DFT results

| formula | symmetry | case | theory | remark | result |
|---|---|---|---|---|---|
| AlLuYLaO$_6$ | R3, #146 | 2/2 superlattice | PBEsol | - | calculated energy gap 3.95 eV |
| ordered Ga$_{0.5}$Al$_{0.5}$P | P$\bar{4}$m2, #115 | - | PET-OMAD-S (machine-learned potential) | - | V/N 20.3 Å³/atom |
| SnGeS2Se2 | P3m1 | 1 + 1 superlattice | PBE+D3(BJ) | - | V/N 22.4 Å³/atom |
| AuAgSrEuAs$_2$ | P3m1, #156 | 1/1 superlattice | PET-OMat-S (machine-learned potential) | - | bulk modulus 53 GPa |
| ReMoS$_2$Se$_2$ | Cm, #8 | - | rev-vdW-DF2 | - | E$_f$ -0.56 eV atom⁻¹ |
| Bi2S3 | - | sheet, two layers, parallel, S over a deeper S | r2SCAN+D3(BJ) | - | ionization potential 6.25 eV |
| IrAlMo$_6$ | P$\bar{4}$m2, #115 | 2/2 superlattice | PET-MAD-S 1.6 (machine-learned potential) | - | G$_{VRH}$ 107.8 GPa; Young's modulus (Voigt–Reuss–Hill average) 273.5 GPa; Poisson's ratio (Hill) 0.269; longitudinal wave velocity of the polycrystalline aggregate 5.613 km/s; polycrystalline shear wave velocity 3.156 km/s; θ$_D$^el 421.6 K |
| ordered Cd$_{0.5}$Zn$_{0.5}$Se$_{0.5}$S$_{0.5}$ | Pmm2, #25 | 1/1 superlattice | PBE | - | directionally averaged hole effective mass (harmonic mean) 0.244 m₀ |
| BiAuBa | P6$_3$/mmc, #194 | - | RPBE | - | G$_{VRH}$ 20.51 GPa; Young's modulus (Voigt–Reuss–Hill average) 51.91 GPa; second-order elastic constant C$_{11}$ 85.05 GPa; second-order elastic constant C$_{12}$ 40.12 GPa; second-order elastic constant C$_{13}$ 15.10 GPa; second-order elastic constant C$_{33}$ 46.79 GPa |
| Al$_2$NP | P3m1, #156 | - | PET-MAD-S 1.6 (machine-learned potential) | - | θ$_D$^el 666.5 K |
| Bi$_2$SeTe$_2$ | - | 2D slab, bilayer, parallel stacking, Te over Bi | HSEsol | - | calculated energy gap 0.95 eV |
| Co2PdPtNi4 | P2/m | 2 + 2 superlattice | PBEsol | - | DOS within ~0.4 eV of E$_F$ 1.342 states/eV per atom; electron spin polarization in an energy window around E$_F$ -65.60 %; largest local magnetic moment (spin contribution) 1.790 Bohr magnetons |
| Al$_4$GaInP$_2$As$_4$ | Pmm2, #25 | 2/2 superlattice | PBE | - | calculated density 3.850 g/cm3; avg. NN distance r$_{NN}$ 2.433 Å; unit cell dimension a 4.061 Å; cell length b 12.14 Å; c 11.45 Å; average distance from Ga to its 4 nearest neighbors 2.475 Å |
| RuTiSrBaO$_6$ | P4mm, #99 | 1/1 superlattice | PBE | doubtful: the k-mesh, or the interpolation on it, may be too coarse | total magnetic moment per atom 0.03 Bohr magnetons per atom |
| ordered Al$_{0.5}$Ga$_{0.5}$N | P3m1, #156 | 4/4 superlattice | PET-MAD-S 1.6 (machine-learned potential) | - | V/N 10.9 Å³/atom |
| Bi$_2$Au$_2$PNCl$_2$ | R3m, #160 | 1/1 superlattice | LDA | doubtful: it includes the strain energy of another functional's geometry | E$_f$ 0.17 eV atom⁻¹ |